Relaxed structures from a DFT study of the ligand transfer F* + Sn(acac)2 → acac* + SnF(acac), which hands acac to a top Sc atom (originally bonded to 5 F) on ScF3(100) at its fivefold site

They can include metastable forms and reference structures, such as a clean host or a free molecule. Learned potentials proposed many of the starting structures, and made any amorphous part.

A slab (C10F90H14O4Sc30Sn), relaxed in r2SCAN+rVV10 with the first 35 atoms held:
149
Lattice="12.7155 0 0 0 12.7155 0 0 0 30" pbc="T T F"
F 8.837 1.39 6.002
F 1.21 3.934 6.002
F 6.298 6.477 6
F 11.379 9.02 6.001
F 3.749 11.561 6.002
Sc 8.912 1.263 7.825
Sc 1.282 3.806 7.824
Sc 6.368 6.349 7.822
Sc 11.455 8.892 7.823
Sc 3.825 11.435 7.824
F 10.866 0.598 7.906
F 0.639 1.844 7.917
F 3.237 3.141 7.907
F 5.725 4.387 7.915
F 8.323 5.684 7.906
F 10.812 6.931 7.918
F 0.694 8.227 7.902
F 3.183 9.474 7.919
F 5.78 10.771 7.904
F 8.268 12.017 7.918
F 4.487 0.663 8.087
F 6.963 1.904 8.101
F 9.573 3.205 8.089
F 12.049 4.447 8.099
F 1.943 5.748 8.091
F 4.419 6.989 8.096
F 7.029 8.292 8.088
F 9.506 9.533 8.1
F 12.117 10.835 8.087
F 1.877 12.076 8.102
Sc 0.005 0.001 8.293
Sc 5.091 2.544 8.293
Sc 10.177 5.087 8.293
Sc 2.548 7.63 8.292
Sc 7.634 10.173 8.293
F 8.962 1.17 10.032
F 1.322 3.695 9.968
F 6.414 6.208 9.962
F 11.526 8.783 9.964
F 3.897 11.3 9.969
F 12.646 0.145 10.207
F 5.041 2.702 10.205
F 10.107 5.21 10.208
F 2.481 7.782 10.209
F 7.555 10.325 10.204
Sc 1.278 3.809 11.92
Sc 6.361 6.346 11.911
F 6.976 8.265 11.922
Sc 11.453 8.894 11.914
Sc 3.826 11.437 11.918
F 4.44 0.642 11.953
Sc 8.909 1.256 12.028
F 6.978 1.884 12.048
F 12.072 4.427 12.026
F 1.889 5.736 11.98
F 4.439 6.964 11.996
F 9.53 9.502 11.987
F 12.074 10.812 11.998
F 1.907 12.049 11.954
F 9.531 3.19 12.055
F 10.833 0.64 12.237
F 0.672 1.904 12.213
F 3.183 3.201 12.154
F 5.746 4.447 12.241
F 8.266 5.739 12.183
F 10.843 6.988 12.165
F 0.644 8.283 12.208
F 3.209 9.533 12.234
F 5.724 10.814 12.216
F 8.292 12.048 12.23
Sc 5.09 2.533 12.261
Sc 10.174 5.08 12.26
Sc 2.549 7.623 12.269
Sc 7.632 10.151 12.257
Sc 0.016 12.707 12.265
F 1.258 3.967 13.986
F 6.322 6.557 13.972
F 11.379 9.015 13.98
F 3.75 11.638 13.988
F 8.843 1.37 14.058
F 5.013 2.394 14.214
F 10.208 5.082 14.225
F 2.606 7.483 14.23
F 7.64 9.917 14.204
F 0.184 12.549 14.213
F 10.835 0.619 15.934
Sc 1.269 3.828 15.897
Sc 6.347 6.365 15.878
Sc 11.45 8.907 15.89
Sc 3.811 11.461 15.896
F 8.247 12.04 15.938
F 5.726 4.488 15.992
Sc 8.912 1.233 16.088
F 0.673 1.945 16.109
F 6.999 1.905 16.149
F 0.6 8.247 16.104
F 3.204 9.572 16.071
F 3.126 3.181 16.15
F 9.531 3.167 16.205
F 12.125 4.461 16.2
F 8.211 5.737 16.189
F 10.824 7.042 16.172
F 9.594 9.5 16.242
F 5.671 10.803 16.156
Sc 5.092 2.552 16.329
Sc 10.163 5.09 16.328
F 1.905 5.665 16.329
F 4.499 6.953 16.3
F 6.968 8.193 16.309
Sc 7.638 10.145 16.322
F 12.099 10.736 16.284
F 1.972 12.047 16.335
Sc 0.003 12.712 16.331
F 4.444 0.579 16.364
Sc 2.549 7.628 16.366
H 6.648 12.697 17.748
O 9.037 0.957 18.149
F 12.605 0.119 18.171
F 5.086 2.826 18.164
F 10.216 5.128 18.197
F 2.5 7.803 18.194
F 7.652 10.229 18.166
C 6.846 0.254 18.782
H 6.397 1.239 18.946
C 8.308 0.377 19.049
Sn 10.917 2.616 19.11
H 6.377 12.245 19.442
O 8.957 3.1 19.819
H 6.615 3.944 20.268
C 8.797 12.609 20.257
O 10.897 0.994 20.515
H 8.123 11.961 20.799
C 10.048 0.114 20.853
O 11.55 3.702 20.864
C 8.597 3.562 20.952
C 7.115 3.589 21.17
H 6.773 2.562 21.329
H 11.353 11.452 21.783
C 10.854 4.07 21.867
C 9.46 4.002 21.96
H 6.828 4.191 22.029
C 10.442 11.998 22.038
H 9.67 11.291 22.331
H 12.191 5.512 22.661
H 9.007 4.364 22.872
H 10.688 12.653 22.876
C 11.646 4.632 23.01
H 12.393 3.899 23.317
H 11.023 4.903 23.859

A slab (C5F89H7O2Sc30), relaxed in r2SCAN+rVV10 with the first 35 atoms held:
133
Lattice="12.7155 0 0 0 12.7155 0 0 0 30" pbc="T T F"
F 8.837 1.39 6.002
F 1.21 3.934 6.002
F 6.298 6.477 6
F 11.379 9.02 6.001
F 3.749 11.561 6.002
Sc 8.912 1.263 7.825
Sc 1.282 3.806 7.824
Sc 6.368 6.349 7.822
Sc 11.455 8.892 7.823
Sc 3.825 11.435 7.824
F 10.866 0.598 7.906
F 0.639 1.844 7.917
F 3.237 3.141 7.907
F 5.725 4.387 7.915
F 8.323 5.684 7.906
F 10.812 6.931 7.918
F 0.694 8.227 7.902
F 3.183 9.474 7.919
F 5.78 10.771 7.904
F 8.268 12.017 7.918
F 4.487 0.663 8.087
F 6.963 1.904 8.101
F 9.573 3.205 8.089
F 12.049 4.447 8.099
F 1.943 5.748 8.091
F 4.419 6.989 8.096
F 7.029 8.292 8.088
F 9.506 9.533 8.1
F 12.117 10.835 8.087
F 1.877 12.076 8.102
Sc 0.005 0.001 8.293
Sc 5.091 2.544 8.293
Sc 10.177 5.087 8.293
Sc 2.548 7.63 8.292
Sc 7.634 10.173 8.293
F 8.994 1.182 10.037
F 1.323 3.707 9.981
F 6.414 6.227 9.965
F 11.541 8.812 9.973
F 3.926 11.314 9.975
F 12.567 0.185 10.189
F 5.014 2.681 10.204
F 10.116 5.192 10.21
F 2.458 7.747 10.211
F 7.523 10.307 10.203
F 1.898 12.052 11.848
Sc 1.275 3.809 11.936
Sc 6.366 6.356 11.918
F 6.969 8.278 11.946
Sc 11.451 8.888 11.929
Sc 3.829 11.44 11.924
F 4.43 0.643 12.013
F 6.974 1.893 12.017
F 12.079 4.423 12.04
F 4.435 6.966 11.986
F 9.535 9.508 11.978
F 12.081 10.819 12.003
Sc 8.907 1.265 12.05
F 9.538 3.194 12.088
F 1.882 5.728 12.072
F 10.854 6.994 12.13
F 0.683 1.881 12.182
F 3.181 3.207 12.153
F 5.746 4.455 12.216
F 8.267 5.746 12.181
F 0.649 8.295 12.223
F 3.208 9.536 12.197
F 8.3 12.047 12.164
Sc 0.015 12.708 12.171
F 10.851 0.633 12.301
Sc 5.094 2.545 12.26
Sc 10.177 5.085 12.29
Sc 2.553 7.627 12.274
Sc 7.638 10.163 12.262
F 5.717 10.828 12.278
F 8.783 1.315 14.04
F 1.221 3.793 14.02
F 6.304 6.552 13.979
F 11.386 9.039 14.01
F 3.592 11.606 14.002
F 5.006 2.459 14.212
F 10.248 5.204 14.225
F 2.638 7.546 14.234
F 7.724 9.955 14.203
F 0.361 12.483 14.155
F 10.209 2.955 15.501
F 10.925 0.452 15.891
Sc 1.279 3.769 15.936
Sc 6.412 6.415 15.892
Sc 11.426 8.785 15.921
Sc 3.826 11.443 15.904
F 8.328 12.127 15.911
F 5.683 10.821 16.022
Sc 8.994 1.432 16.114
F 6.97 1.767 16.09
F 5.768 4.51 16.063
F 8.265 5.756 16.085
F 10.819 6.969 16.115
F 0.614 8.228 16.122
Sc 0.036 12.605 16.057
F 3.122 3.099 16.21
F 1.977 5.609 16.218
F 3.189 9.575 16.158
F 4.391 0.574 16.318
F 0.653 1.812 16.313
Sc 5.134 2.537 16.325
F 12.211 4.425 16.328
F 4.54 6.983 16.305
F 7.024 8.257 16.306
F 9.641 9.537 16.338
Sc 7.698 10.284 16.31
Sc 10.123 4.835 16.352
Sc 2.573 7.592 16.367
F 12.171 10.71 16.381
F 1.942 12.024 16.487
O 8.716 3.27 17.349
O 9.375 0.733 18.018
F 10.408 5.253 18.139
F 7.549 10.446 18.148
F 5.137 2.719 18.165
F 2.494 7.681 18.199
C 8.191 3.317 18.53
H 6.61 4.701 18.458
H 8.225 5.441 18.717
C 7.573 4.606 18.97
C 8.823 1.012 19.133
C 8.172 2.225 19.39
H 8.431 11.776 19.828
H 7.372 4.608 20.038
C 8.925 12.68 20.192
H 9.978 12.429 20.341
H 7.702 2.356 20.353
H 8.488 0.278 21.137

A slab (C10F90H14O4Sc30Sn), relaxed in r2SCAN+rVV10 with the first 35 atoms held:
149
Lattice="12.7155 0 0 0 12.7155 0 0 0 30" pbc="T T F"
F 8.837 1.39 6.002
F 1.21 3.934 6.002
F 6.298 6.477 6
F 11.379 9.02 6.001
F 3.749 11.561 6.002
Sc 8.912 1.263 7.825
Sc 1.282 3.806 7.824
Sc 6.368 6.349 7.822
Sc 11.455 8.892 7.823
Sc 3.825 11.435 7.824
F 10.866 0.598 7.906
F 0.639 1.844 7.917
F 3.237 3.141 7.907
F 5.725 4.387 7.915
F 8.323 5.684 7.906
F 10.812 6.931 7.918
F 0.694 8.227 7.902
F 3.183 9.474 7.919
F 5.78 10.771 7.904
F 8.268 12.017 7.918
F 4.487 0.663 8.087
F 6.963 1.904 8.101
F 9.573 3.205 8.089
F 12.049 4.447 8.099
F 1.943 5.748 8.091
F 4.419 6.989 8.096
F 7.029 8.292 8.088
F 9.506 9.533 8.1
F 12.117 10.835 8.087
F 1.877 12.076 8.102
Sc 0.005 0.001 8.293
Sc 5.091 2.544 8.293
Sc 10.177 5.087 8.293
Sc 2.548 7.63 8.292
Sc 7.634 10.173 8.293
F 8.947 1.147 10.003
F 1.307 3.67 9.97
F 6.424 6.199 9.966
F 11.553 8.759 9.961
F 3.897 11.304 10.004
F 12.659 0.161 10.203
F 5.04 2.711 10.205
F 10.108 5.246 10.209
F 2.453 7.813 10.203
F 7.537 10.362 10.199
Sc 1.274 3.807 11.921
F 1.895 5.728 11.901
Sc 6.363 6.349 11.913
F 6.998 8.26 11.877
Sc 11.453 8.89 11.905
F 9.541 9.529 11.9
F 4.468 0.641 11.964
Sc 8.911 1.261 11.989
F 6.983 1.899 12.049
F 9.545 3.194 11.961
F 12.076 4.442 12.032
F 4.442 6.98 11.966
F 12.099 10.798 11.978
Sc 3.828 11.435 11.983
F 1.908 12.066 11.968
F 3.172 3.187 12.149
F 10.822 0.614 12.179
F 0.649 1.913 12.25
F 5.734 4.46 12.236
F 8.258 5.728 12.23
F 10.821 6.994 12.194
Sc 2.545 7.613 12.24
Sc 7.643 10.149 12.229
Sc 5.087 2.536 12.26
Sc 10.172 5.075 12.268
F 0.632 8.26 12.259
F 3.19 9.517 12.265
F 5.735 10.781 12.26
F 8.278 12.056 12.268
Sc 0.016 12.704 12.252
F 8.925 1.49 13.995
F 1.277 4.029 14.001
F 6.283 6.598 13.988
F 11.289 9.058 13.971
F 3.751 11.666 14.006
F 4.996 2.494 14.217
F 10.245 5.02 14.234
F 2.588 7.269 14.187
F 7.76 9.725 14.161
F 0.094 12.546 14.204
F 8.287 12.004 15.525
F 3.162 9.492 15.631
Sc 1.283 3.853 15.911
Sc 6.359 6.399 15.892
Sc 11.427 8.893 15.869
F 5.736 10.754 15.917
F 10.817 0.599 15.97
Sc 8.88 1.198 15.989
F 0.588 8.229 16.014
Sc 3.818 11.402 15.986
F 6.988 1.884 16.061
F 0.67 1.964 16.097
F 5.727 4.529 16.107
F 8.22 5.753 16.119
F 9.539 3.117 16.24
F 3.13 3.222 16.231
F 10.829 7.024 16.178
Sc 2.558 7.663 16.224
Sc 7.652 10.209 16.159
F 1.911 12.011 16.233
Sc 12.713 0 16.301
F 4.433 0.586 16.278
Sc 5.094 2.527 16.331
F 12.143 4.443 16.312
F 4.497 6.997 16.335
F 9.583 9.486 16.337
F 12.078 10.716 16.316
Sc 10.158 5.039 16.361
F 1.904 5.704 16.422
F 6.993 8.23 16.418
O 8.788 0.657 17.933
F 3.733 10.827 17.918
F 2.5 8.255 18.043
O 7.756 10.748 18.063
F 12.651 0.102 18.165
F 5.164 2.643 18.183
F 10.078 5.151 18.206
C 9.189 0.404 19.105
Sn 2.089 10.402 19.209
C 8.26 10.8 19.237
H 11.052 1.318 19.391
H 9.691 2.438 19.504
H 8.739 8.762 19.579
C 10.033 1.439 19.776
C 8.913 11.907 19.769
H 4.897 1.254 19.889
H 7.096 9.205 20.007
C 8.132 9.544 20.044
O 2.991 12.115 20.176
O 3.367 9.33 20.513
C 4.139 12.176 20.728
H 9.295 11.808 20.775
C 4.716 0.828 20.881
H 10.058 1.319 20.857
H 8.448 9.671 21.077
H 5.353 7.842 21.248
C 4.396 9.744 21.159
C 4.845 11.06 21.211
H 5.645 0.826 21.447
H 3.984 1.477 21.365
H 5.773 11.25 21.732
C 5.116 8.67 21.918
H 6.022 9.033 22.398
H 4.441 8.274 22.679

A slab (C10F90H14O4Sc30Sn), relaxed in r2SCAN+rVV10 with the first 35 atoms held:
149
Lattice="12.7155 0 0 0 12.7155 0 0 0 30" pbc="T T F"
F 8.837 1.39 6.002
F 1.21 3.934 6.002
F 6.298 6.477 6
F 11.379 9.02 6.001
F 3.749 11.561 6.002
Sc 8.912 1.263 7.825
Sc 1.282 3.806 7.824
Sc 6.368 6.349 7.822
Sc 11.455 8.892 7.823
Sc 3.825 11.435 7.824
F 10.866 0.598 7.906
F 0.639 1.844 7.917
F 3.237 3.141 7.907
F 5.725 4.387 7.915
F 8.323 5.684 7.906
F 10.812 6.931 7.918
F 0.694 8.227 7.902
F 3.183 9.474 7.919
F 5.78 10.771 7.904
F 8.268 12.017 7.918
F 4.487 0.663 8.087
F 6.963 1.904 8.101
F 9.573 3.205 8.089
F 12.049 4.447 8.099
F 1.943 5.748 8.091
F 4.419 6.989 8.096
F 7.029 8.292 8.088
F 9.506 9.533 8.1
F 12.117 10.835 8.087
F 1.877 12.076 8.102
Sc 0.005 0.001 8.293
Sc 5.091 2.544 8.293
Sc 10.177 5.087 8.293
Sc 2.548 7.63 8.292
Sc 7.634 10.173 8.293
F 8.966 1.186 10.044
F 1.28 3.719 10.005
F 6.395 6.22 9.966
F 11.537 8.803 9.963
F 3.928 11.305 9.962
F 12.627 0.169 10.198
F 5.066 2.684 10.202
F 10.128 5.185 10.208
F 2.469 7.764 10.211
F 7.53 10.312 10.205
Sc 6.354 6.35 11.916
F 6.906 8.284 11.931
Sc 11.443 8.897 11.911
Sc 3.823 11.44 11.907
F 1.888 12.007 11.865
F 4.395 0.654 11.984
Sc 1.276 3.81 11.981
F 1.824 5.762 12.037
F 4.414 6.918 12.029
F 9.507 9.455 11.977
F 12.02 10.829 11.99
Sc 8.91 1.257 12.06
F 6.96 1.842 12.082
F 9.483 3.218 12.099
F 3.202 3.254 12.077
F 12.051 4.378 12.118
F 8.278 5.799 12.143
F 10.899 6.977 12.1
F 10.864 0.677 12.233
F 0.721 1.874 12.248
F 5.794 4.436 12.226
F 0.652 8.348 12.231
F 3.25 9.52 12.189
F 8.334 12.023 12.209
Sc 0.02 12.705 12.22
Sc 5.086 2.54 12.252
Sc 10.169 5.091 12.255
Sc 2.539 7.63 12.263
Sc 7.624 10.153 12.26
F 5.727 10.865 12.263
F 8.888 1.317 14.049
F 1.344 3.909 14.043
F 6.346 6.51 14
F 11.33 8.997 14
F 3.615 11.607 13.973
F 4.902 2.492 14.195
F 10.169 5.317 14.211
F 2.622 7.57 14.233
F 7.653 9.838 14.196
F 0.274 12.387 14.171
F 10.913 0.68 15.712
F 8.154 12.049 15.745
F 6.916 1.729 15.801
F 9.67 3.165 15.826
Sc 6.353 6.377 15.911
Sc 11.4 8.888 15.91
Sc 3.773 11.461 15.876
F 0.661 1.881 15.956
Sc 1.311 3.803 16.012
Sc 8.888 1.233 16.132
F 12.119 4.439 16.1
F 5.746 4.491 16.129
F 0.575 8.285 16.098
F 5.618 10.774 16.052
F 3.18 3.16 16.194
F 1.903 5.702 16.232
F 3.163 9.584 16.154
Sc 12.692 12.672 16.154
F 4.38 0.566 16.309
Sc 5.153 2.498 16.287
Sc 10.155 5.042 16.264
F 8.21 5.732 16.296
F 4.489 6.959 16.325
F 10.815 7.038 16.314
Sc 2.528 7.641 16.336
F 9.564 9.511 16.301
Sc 7.607 10.212 16.288
F 6.964 8.207 16.351
F 12.05 10.74 16.38
F 1.915 12.019 16.398
O 9.562 0.06 17.783
O 8.287 2.377 17.831
H 3.429 4.465 18.012
F 12.576 0.472 18.086
F 7.54 10.405 18.133
F 5.166 2.585 18.153
O 1.003 3.491 18.244
F 10.335 4.827 18.154
F 2.416 7.721 18.19
Sn 11.634 2.442 18.452
H 2.538 5.704 18.892
C 2.941 4.687 18.958
C 9.537 0.13 19.05
C 8.403 2.312 19.087
C 1.821 3.75 19.224
H 11.052 11.41 19.418
H 8.263 4.367 19.547
H 6.736 3.48 19.616
H 9.394 10.814 19.559
C 9.074 1.26 19.744
H 3.682 4.652 19.752
C 10.055 11.653 19.79
C 7.797 3.433 19.87
O 12.283 2.158 20.448
C 1.691 3.235 20.515
H 9.109 1.258 20.824
H 7.924 3.31 20.944
H 10.089 11.813 20.866
C 0.655 2.468 21.046
H 2.5 3.474 21.189
H 0.747 0.86 22.415
C 0.761 1.952 22.447
H 1.664 2.287 22.95
H 12.596 2.264 23.012

A slab (C5F89H7O2Sc30), relaxed in r2SCAN+rVV10 with the first 35 atoms held:
133
Lattice="12.7155 0 0 0 12.7155 0 0 0 30" pbc="T T F"
F 8.837 1.39 6.002
F 1.21 3.934 6.002
F 6.298 6.477 6
F 11.379 9.02 6.001
F 3.749 11.561 6.002
Sc 8.912 1.263 7.825
Sc 1.282 3.806 7.824
Sc 6.368 6.349 7.822
Sc 11.455 8.892 7.823
Sc 3.825 11.435 7.824
F 10.866 0.598 7.906
F 0.639 1.844 7.917
F 3.237 3.141 7.907
F 5.725 4.387 7.915
F 8.323 5.684 7.906
F 10.812 6.931 7.918
F 0.694 8.227 7.902
F 3.183 9.474 7.919
F 5.78 10.771 7.904
F 8.268 12.017 7.918
F 4.487 0.663 8.087
F 6.963 1.904 8.101
F 9.573 3.205 8.089
F 12.049 4.447 8.099
F 1.943 5.748 8.091
F 4.419 6.989 8.096
F 7.029 8.292 8.088
F 9.506 9.533 8.1
F 12.117 10.835 8.087
F 1.877 12.076 8.102
Sc 0.005 0.001 8.293
Sc 5.091 2.544 8.293
Sc 10.177 5.087 8.293
Sc 2.548 7.63 8.292
Sc 7.634 10.173 8.293
F 8.964 1.139 10.003
F 1.33 3.695 9.971
F 6.417 6.204 9.969
F 11.522 8.78 9.968
F 3.913 11.309 9.972
F 12.638 0.139 10.206
F 5.022 2.699 10.206
F 10.105 5.241 10.206
F 2.475 7.77 10.209
F 7.553 10.35 10.205
Sc 1.278 3.804 11.923
Sc 6.369 6.352 11.919
F 6.996 8.267 11.878
Sc 11.452 8.886 11.918
Sc 3.824 11.439 11.92
F 1.913 12.067 11.929
F 4.457 0.637 11.993
Sc 8.911 1.26 11.989
F 6.98 1.893 12.004
F 9.555 3.187 11.961
F 12.082 4.445 12.006
F 1.912 5.725 12.001
F 4.449 6.982 12.003
F 9.534 9.525 11.989
F 12.092 10.797 12.004
F 10.824 0.611 12.228
F 0.651 1.903 12.211
F 3.178 3.182 12.166
F 5.737 4.46 12.24
F 8.265 5.723 12.217
F 10.822 6.99 12.183
F 0.637 8.262 12.212
F 3.195 9.537 12.21
Sc 7.631 10.153 12.245
F 5.72 10.803 12.239
Sc 5.095 2.54 12.265
Sc 10.178 5.071 12.268
Sc 2.552 7.622 12.267
F 8.276 12.054 12.263
Sc 0.016 12.7 12.262
F 8.859 1.496 13.985
F 1.229 3.948 13.995
F 6.329 6.603 13.988
F 11.358 9.006 13.987
F 3.708 11.607 13.993
F 5.036 2.458 14.219
F 10.261 5.018 14.23
F 2.612 7.512 14.228
F 7.605 9.779 14.192
F 0.221 12.52 14.206
F 8.22 12.013 15.535
F 10.823 0.57 15.81
Sc 1.279 3.814 15.907
Sc 6.377 6.412 15.897
Sc 11.436 8.876 15.895
Sc 3.788 11.475 15.904
Sc 8.895 1.189 15.981
F 0.678 1.925 16.102
F 7 1.874 16.112
F 5.749 4.536 16.091
F 8.238 5.76 16.116
F 0.595 8.249 16.101
F 3.194 9.584 16.102
F 9.552 3.103 16.217
F 3.139 3.195 16.192
F 10.833 7.011 16.195
Sc 7.639 10.224 16.216
F 5.663 10.799 16.153
F 4.43 0.591 16.3
F 12.147 4.415 16.322
F 1.911 5.668 16.287
F 4.517 7.002 16.282
F 9.567 9.494 16.261
F 12.076 10.713 16.298
Sc 12.688 12.7 16.313
Sc 5.118 2.561 16.35
Sc 10.167 5.025 16.367
Sc 2.551 7.63 16.359
F 6.991 8.248 16.438
F 1.951 12.042 16.385
O 8.904 0.62 17.907
F 12.444 0.165 18.139
O 7.826 10.729 18.108
F 5.141 2.671 18.186
F 10.064 5.111 18.207
F 2.502 7.771 18.192
C 9.212 0.432 19.12
C 8.249 10.844 19.314
H 11.016 1.425 19.491
H 9.613 2.494 19.478
C 9.972 1.518 19.807
H 8.453 8.776 19.753
C 8.896 11.965 19.818
H 6.921 9.475 20.244
C 7.996 9.663 20.199
H 9.927 1.437 20.891
H 9.2 11.922 20.854
H 8.382 9.802 21.205
